SnGe4SSe4 (R3m), (11-20)-oriented surface, film thickness 5.9 Å
functional: DFT-HSE06
average distance from each atom to its closest neighbor: 2.443 Å
film thickness (nucleus to nucleus): 3.900 Å
separation of the closest pair of atoms: 2.313 Å

Ca2RuIr3Si4 (P-4m2), La-on-Ca substitution, 1/8 substitution
functional: DFT (LDA)
remark: doubtful: it includes the strain energy of another functional's geometry
energy of substitution: -0.58 eV

CeCuOTe (P4/nmm)
functional: MACE-MPA-0 (machine-learned potential)
cell volume per atom: 19.6 Å3/atom

TaWSi4 (P4/mmm), (101)-oriented surface, film thickness 12.0 Å
functional: WC
density of electronic states g(E) within roughly 0.2 eV on either side of the Fermi level: 0.437 states/eV per atom

BaAu2GaAl (P4/nmm)
functional: DFT-HSE06
remark: doubtful: it includes the strain energy of another functional's geometry
enthalpy of formation: -0.59 eV per atom

CuPS (Pnma), (010) surface, 5.3 Å film
functional: DFT-PBEsol
surface formation energy: 0.49 J/m^2

Mg5CuZn4 (P4/mmm), neutral Zn-on-Mg antisite (site 3 of 3), 40-atom simulation cell, with respect to the elemental phases
functional: DFT-r2SCAN
formation enthalpy: -0.01 eV

Pt2NiGa (P4/mmm), Zn-on-Pt substitution, 1/16 substitution
functional: DFT-r2SCAN
density of electronic states g(E) within roughly 0.4 eV on either side of the Fermi level: 0.694 states/eV per atom

Cd2Hg2ZnS5 (I-4m2), (100)-oriented surface, film thickness 6.1 Å
functional: DFT-PBEsol
ionization potential: 5.64 eV

Mo2RhNi (Pmmm), (110)-oriented surface, film thickness 6.6 Å
functional: TASK
E_vac − EF: 4.53 eV

Rb2LiRhH6 (P-3m1), neutral Rh vacancy, 60-atom cell
functional: DFT (LDA)
net magnetic moment of the simulation cell (spin only): 3 Bohr magnetons
maximum local spin moment: 0.113 Bohr magnetons

Sr2TcO4 (I4/mmm), (001)-oriented surface, film thickness 12.8 Å
functional: DFT-r2SCAN
average distance from each atom to its closest neighbor: 2.161 Å
film thickness (nucleus to nucleus): 10.69 Å
separation of the closest pair of atoms: 1.925 Å

MgCdSn4O6 (Cm), neutral O vacancy (next to 1 Mg and 3 Sn), 36-atom cell, from the pure elements
functional: rVV10
remark: doubtful: the cell isn't fully relaxed
formation enthalpy: 4.36 eV

LuF3 (Pm-3m), Ba-on-Lu substitution, 1/8 substitution
functional: DFT-r2SCAN
remark: doubtful
net magnetic moment of the simulation cell (spin only): 1 Bohr magnetons

ZrSi2 (C2/c), W substituting for Zr, 1 in 10
functional: r2SCAN+SOC
remark: doubtful: it includes the strain energy of another functional's geometry
energy of substitution: 2.97 eV

SrSiAs2 (I-42d), (110)-oriented surface, film thickness 7.5 Å
functional: DFT-PBEsol
ionization potential: 4.30 eV